Calculated properties

According to r²SCAN-D4//PBE0-D3(BJ), the gas-phase reaction Te(OH) → Te + OH (remark: not checked against measurements; spin-orbit coupling is treated only roughly) has a BDE_298 of 249.5 kJ/mol.
At the HSE06 on r²SCAN geometries level, an O atom (bonded to 2 In, 1 Ga and 1 Zn; 3.00 Å from the defect) at an O vacancy holding two H (charge 0; as two H on metals; the missing O was bonded to 1 In and 2 Ga; nearest metals Ga at 1.8 Å, In at 2.1 Å, Ga at 2.5 Å, Zn at 3.3 Å and Ga at 3.4 Å) in amorphous In-Ga-Zn oxide (In:Ga:Zn = 2:3:1) (remark: such values missed their lab check; a learned potential made the glass) shows a C_Q(¹⁷O) of -3.16 MHz.
At the r²SCAN+rVV10//rev-vdW-DF2 level, the surface reaction SiCl_ads + H_ads → HCl_ads + Si_ads on Ru(0001) (remark: the same calculation in rev-vdW-DF2 missed its lab check; probably too high; only an estimate, as no saddle converged) shows an E<sub>act</sub> vs. separately adsorbed reactants of 2.27 eV.
At the RPBE level, oxygen interstitial migration in cubic TiC (path: the lowest for long-range travel) (remark: not checked against measurements) shows a lowest principal value of the elastic dipole difference, saddle point minus orientation-averaged ground state (positive = expansive) of 0.0 eV, an intermediate principal value of the saddle-point elastic dipole tensor relative to the orientation-averaged ground state (positive = expansive) of 5.4 eV and a max. principal value of the migration dipole tensor, transition state minus orientational average of the ground state (> 0 for expansion) of 5.4 eV.
At the r²SCAN+rVV10 level, the ligand transfer F* + HI → I* + HF, which hands I to a top Al atom (originally bonded to 3 O and 3 F) on surface-fluorinated α-Al<sub>2</sub>O<sub>3</sub>(0001), 15.3 F nm⁻² (1.37 nm² surface cell) shows a q<sub>TS</sub>(F) of the reacting atom (Bader) of -0.77 e, a q<sub>TS</sub>(H) of the reacting atom (Bader) of 0.66 e and a q<sub>TS</sub>(I) of the reacting atom (Bader) of -0.60 e.
At the r²SCAN+rVV10 level, O2 adsorbed on a free monolayer of MoS2, with one top S in 16 missing (coverage 0.72 per nm², intact) shows a shortest O_ads–Mo_surf bond distance of 2.04 Å and a largest adsorption-induced change in O-O bond length of 0.214 Å.
At the harmonic transition-state theory on optB88-vdW//rev-vdW-DF2 level, the reaction RhCp(CO)2* + H* → Rh(CO)2* + CpH* on Rh(111) precovered with 5.1 H per nm² (surface cell area 1.57 nm²) (remark: the same calculation in rev-vdW-DF2 missed its lab check on clean surfaces' barriers; only an estimate, as no saddle converged; may be too fast, as any rise to the separated fragments isn't counted) shows a log10 of the forward rate coefficient in s⁻¹ per surface site at 200 °C, for unit coverages of the reactants of -6.6, a log10 of the forward rate coefficient in s⁻¹ per surface site at 300 °C, for unit coverages of the reactants of -3.2 and a log10 of the forward rate coefficient in s⁻¹ per surface site at 400 °C, for unit coverages of the reactants of -0.8.
At the r²SCAN level, Cl at the coincidence interface of Ru(0001) with Si-terminated 3C-SiC(111) (one solute atom per 0.76 nm², matched at 4:3 surface cells, rotated by 30°, SiC strained by 1.4% and 1.4%) (remark: not checked against measurements; an idealized interface, with no sites tried inside the SiC) shows a segregation energy at the most stable site, relative to a substitutional site in bulk Ru (negative = favorable segregation) of -2.01 eV.
At the r²SCAN+rVV10 level, HCl-modified hydroxylated α-quartz SiO<sub>2</sub>(0001), starting from 9.7 geminal silanols per nm² and adsorbing 0.7 HCl per nm² (1.44 nm² surface cell) shows a mean net atomic charge (Bader) of added H with 1 Cl neighbors of 0.42 e and a mean H-Cl bond length for added hydrogen bonded to 1 Cl of 1.333 Å.
According to CCSD(T)//ωB97X-D3(BJ), the gas-phase dissociative electron attachment e⁻ + iPr → C3H6 + H⁻ (parent molecule: isopropyl radical) (remark: not checked against measurements) has a thermodynamic threshold (T = 0 K) of 0.78 eV.
According to ωB97M-V/SMD//B3LYP-D4 with no outer waters, the aqueous conversion of [Co(HPO4)(H2O)5] (octahedral, quartet, ligand bound by 1 phosphoryl O, protonated at phosphoryl O) to [Co(HPO4)(H2O)4] (octahedral, quartet, ligand bound by 2 phosphoryl O, protonated at phosphoryl O) (balanced by liquid water; ligand, in any protonation state: phosphate) (remark: not checked against measurements; a structure keeps a stray imaginary mode) has a standard free energy change ΔG° at 25 °C of 8.7 kJ/mol.
According to scalar-relativistic LDA, an isolated pair of neutral Li and Pb atoms (lowest electronic state found, relative to the separate atoms) (remark: not checked against measurements) has an interaction energy ΔE<sub>int</sub> at 0.4 Å of 794.1 eV, an interaction energy ΔE<sub>int</sub> at 0.45 Å of 575.2 eV, an interaction energy ΔE<sub>int</sub> at 0.5 Å of 427.1 eV and an interaction energy ΔE<sub>int</sub> at 0.6 Å of 250.4 eV.
According to r²SCAN on HSE06 geometries, a hafnium interstitial in diamond cubic Si (charge 0, spin 1, about C3v symmetry, nucleus: Hf with 10 Si at 2.47 to 2.82 Å, part of the defect and with the most spin) (remark: hardly checked against measurements for such a metal; the ground state is unsure; sensitive to the k-mesh; rough, as it's sensitive to the k-mesh; the orbital term is left out, and may be large; the isotropic part lacks core polarization) has an isotropic hyperfine coupling constant of ¹⁷⁷Hf of 6.61 MHz and an axial part (A∥ − A<sub>iso</sub>)/2 of the ¹⁷⁷Hf hyperfine tensor of -1.40 MHz.
At the RPBE on r²SCAN geometries level, beryllium on the aluminum sublattice at the γ<sub>us</sub> configuration for (111) slip by 1/6[11-2] in Al (Fm-3m) (remark: not checked against measurements) shows a segregation energy at the site closest to the fault plane (negative = bound) of 0.020 eV and an E<sub>seg</sub> at the most stable site near the fault, negative for binding of -0.011 eV.
According to r²SCAN+rVV10, the band of the bend of SH bonded to Zn (mixed with the bend of SH bonded to three Zn; one mode per cell) on zinc-blende ZnS(110) slab bearing two intact H<sub>2</sub>S, one SH and one H for every three surface Zn atoms (cell area 1.2 nm²) has a harmonic wavenumber of 557 cm-1 and a ν̃_harm with H replaced by ²H of 409 cm-1.
At the r²SCAN+rVV10//rev-vdW-DF2 level, the reaction MoO2I2(g) + Si2H6(g) → Mo(s) + 2 SiO(g) + 3 H2(g) + 2 I(g) (remark: this method missed its lab check, putting depositions too far uphill) shows a reaction energy (electronic) of 5.98 eV, a ΔG at 200 °C with each gas at 1 bar of 3.07 eV, a ΔG at 300 °C with each gas at 1 bar of 2.50 eV and a ΔG at 400 °C with each gas at 1 bar of 1.93 eV.